Calculations on a Zn atom (bonded to 4 O; 3.51 Å from the defect) at an O vacancy holding one H (charge +1; as H on metal; the missing O was bonded to 1 In and 2 Ga; nearest metals In at 2.0 Å, Ga at 2.7 Å, Ga at 2.9 Å, Zn at 3.2 Å and Zn at 3.3 Å) in amorphous InGaZnO4 of low density (4.75 g/cm³) with DFT-r2SCAN (remark: such values missed their lab check; a learned potential made the glass; includes a lasting rearrangement of the glass) yield a nuclear quadrupole coupling constant C_Q of ⁶⁷Zn of 46.0 MHz and a quadrupolar asymmetry of 0.55. With rev-vdW-DF2, we obtain for AlCpI2 adsorbed on Al/Ni-terminated NiAl(110) (remark: this method missed its lab check on binding energies; some starts fell apart, so it may be short-lived) an adsorption Gibbs free energy ΔG_ads(T, p) at T = 200 °C and p = 10 Pa, harmonic approximation of -0.59 eV, an adsorption Gibbs free energy ΔG_ads(T, p) at T = 300 °C and p = 10 Pa, harmonic approximation of -0.32 eV and an adsorption Gibbs free energy ΔG_ads(T, p) at T = 400 °C and p = 10 Pa, harmonic approximation of -0.05 eV. Calculations on (2,4-dimethylpentadienyl)(ethylcyclopentadienyl)ruthenium adsorbed on bare monoclinic WO3(001) (intact molecule, surface coverage 0.92 nm^-2) with r2SCAN+rVV10 (remark: the gap nearly closes, so it's sensitive to the cell and method) yield an adsorbate net charge from Bader analysis of 0.55 e, a vacuum level shift upon adsorption of -2.02 eV and an absolute value of the Hirshfeld magnetic moment on the adsorbate of 0.54 μ_B. With CCSD(T) with measured sublimation enthalpies, we obtain for the reaction RuOF4(g) + (CH3)2NNH2(g) → Ru(s) + CF2O(g) + HCN(g) + 5/2 H2(g) + 1/2 N2(g) + 2 HF(g) a reaction enthalpy at 298 K of -4.04 eV. Calculations on a substitutional Au impurity at the Si site (AuSi) in 4H-SiC (4H, Si(h) site, charge state -1, 2 unpaired electrons, free-carrier scattering neglected, defect concentration 1×10²⁰ cm⁻³, directionally averaged) with HSE06 (partly with r2SCAN force constants) + T-matrix and Boltzmann transport (remark: the same calculation in r2SCAN missed its lab check on dopants that give free carriers; the defect's scattering is probably a little low; leaves out scattering by the defect's spin or reorientation; from a small supercell, whose images affect the defect strongly; the force constants are rough) yield a κ_lat at 300 K with boundary scattering (L = 20 nm) of 23.6 W/m-K, a κ_lat at 300 K with boundary scattering (L = 100 nm) of 45.6 W/m-K and a κ_lat at 300 K with boundary scattering (L = 1000 nm) of 64.6 W/m-K. Calculations on adsorbed Al atom on Ir(111) with r2SCAN+rVV10//rev-vdW-DF2 (remark: the same calculation in rev-vdW-DF2 missed its lab check) yield a formation energy relative to Al(s) of -1.29 eV. With PBE0-D3(BJ)//ωB97X-D3(BJ), we obtain for the gas-phase dissociative ionization e⁻ + SeH(NMe2) → Se(NMe2)⁺ + H + 2 e⁻ (remark: not checked against measurements) a thermodynamic energy threshold E_thr at 0 K of 10.41 eV. With r2SCAN + Boltzmann transport with electron-phonon scattering, we obtain for cubic AgCdSb (space group F4̄3m, No. 216) (remark: this method missed its lab check on Hall coefficients for a constant mean free path; without dispersion, so weakly bound layers or chains may lie too far apart) a weak-field ordinary Hall coefficient at 295 K of 0.576 ×10⁻¹⁰ m³/C and a Hall mobility limited by electron-phonon scattering at T = 295 K of 1.4 cm2/V·s. With transition-state theory on rev-vdW-DF2//r2SCAN+rVV10, we obtain for the reaction O-AlMeCl* + H2O → O-AlCl(OH)* + CH4 (co-reactant's ligand exchange; following O-H* + AlMe2Cl → O-AlMeCl* + CH4; the grafted Al is bonded to one O and one OH of the surface) on α-cristobalite SiO₂(101) terminated by 4.9 non-geminal single silanol groups per nm² (1.63 nm² slab cell) (remark: r2SCAN+rVV10 missed its lab check on barriers) a log rate (base 10, s⁻¹ per free site) with the gas at 1 Torr as the initial state, at 200 °C of 1.0, a log rate (base 10, s⁻¹ per free site) with the gas at 1 Torr as the initial state, at 300 °C of 1.0, a log rate (base 10, s⁻¹ per free site) with the gas at 1 Torr as the initial state, at 400 °C of 1.0, a log10(k/s⁻¹) from the adsorbed state at 100 °C of -1.0, a log10(k/s⁻¹) from the adsorbed state at 200 °C of 1.7 and a log10(k/s⁻¹) from the adsorbed state at 300 °C of 3.4. With RPBE ΔSCF on r2SCAN+rVV10 geometries, we obtain for an S atom (in F3S; bonded to 3 F, and to Ru of the surface) of reacted SF6 (split into F3S (on Ru), 2 × F (on Al and Ru) and F (on Al)) on RuAl(110) (clean surface) (θ = 1.00 nm⁻²) (remark: not checked against measurements; other products may be lower) a S 2p3/2 BE shift from S with 6 bonded F neighbors in SF₆ vapor (WF of the adsorbate-free surface added) of -8.09 eV. With LAK ΔSCF on r2SCAN geometries, we obtain for a Zn atom (neighbours O at 1.85, 1.98 and 2.03 Å; H at 1.69 Å; nearest metal Zn at 2.83 Å; 1.69 Å from the defect) at an O vacancy holding two H (charge +2; as one H on metal and a hydroxyl; the missing O was bonded to 2 In and 2 Zn; nearest metals Zn at 2.0 Å, In at 2.1 Å, In at 2.6 Å, Zn at 3.0 Å and Zn at 3.0 Å) in a-In-Zn-O (cation ratio In:Zn = 1:2) (remark: not checked against measurements; a learned potential made the glass; without the cell's charged background, about 0.2 eV higher per unit of positive charge) an EB(Zn 2p) − ⟨EB(Zn 2p, defect-free film)⟩ of 0.32 eV. Calculations on the reaction Ru(C6H6)(chd) → Ru(C6H6)* + chd (Ru(C6H6)(chd) = (benzene)(1,3-cyclohexadiene)ruthenium) on amorphous TiO₂ surface bearing 4.1 OH groups per nm² (lateral cell area: 1.46 nm²) with optB88-vdW//r2SCAN+rVV10 (remark: r2SCAN+rVV10 missed its lab check on barriers; a higher saddle may lie on the way; a lower path may exist; its electronic state is in doubt; one patch of a glass that a learned potential made) yield a ΔE‡ (from the adsorbed state) of 1.04 eV and a ΔE‡ relative to the separated reactants of -0.24 eV. Calculations on B1 ZrN ((001) single crystal, transport along [110], fully diffuse surface scattering (p = 0)) with r2SCAN + a Boltzmann size-effect model (remark: not checked against measurements; its bulk resistivity comes from a calculation that missed its lab check; the phonons aren't converged) yield a ρ(295 K) of a square wire, w = h = 5 nm of 27.3 μΩ·cm, a ρ(295 K) of a square wire, w = h = 10 nm of 20.4 μΩ·cm and a ρ(295 K) of a square wire, w = h = 20 nm of 17.1 μΩ·cm. Calculations on an In atom (neighbours O at 2.08, 2.13, 2.13, 2.20 and 2.21 Å; nearest metal Zn at 3.03 Å; 3.76 Å from the defect) at interstitial H (charge 0; as H on metal; nearest metals Zn at 1.7 Å, Zn at 1.7 Å, Zn at 3.3 Å, Ga at 3.4 Å and In at 3.5 Å) in amorphous In-Ga-Zn-O (In:Ga:Zn = 1:1:4) with HSE06 on r2SCAN geometries (remark: a learned potential made the glass; the structure isn't a minimum in HSE06; this method's Ga and In couplings were 30 to 70% too small in two measured radicals; the isotropic part lacks core polarization; this form is never the stable one in HSE06) yield an isotropic hyperfine parameter a for In-115 of -61.0 MHz, a ¹¹⁵In hyperfine coupling tensor principal component (smallest in magnitude) of -60.1 MHz, a middle eigenvalue of the In-115 hyperfine matrix (ordered by magnitude) of -60.5 MHz and a principal value of A(¹¹⁵In) with the largest magnitude of -62.3 MHz. Calculations on SiH3 adsorbed on bare W(110) (coverage 0.88 per nm², intact) with vdW-DF2 (remark: partly dissociated, with a bond stretched by over 18%) yield a shortest Si(adsorbate)-W(surface) bond length of 2.54 Å. Calculations on the aqueous cleavage of the Si-Si bond of SiH3-SiH3 (a cluster model of silicon) by water (helped by F⁻) (plus 3 explicit H2O, etchant conc. 1 M, proceeding associatively on a path other than the lowest found) with r2SCAN-D4/SMD//B3LYP-D4 (remark: this method missed its lab check) yield a Gibbs free energy barrier at 25 °C (largest rise from the reactants or any preceding minimum) of 102.4 kJ/mol.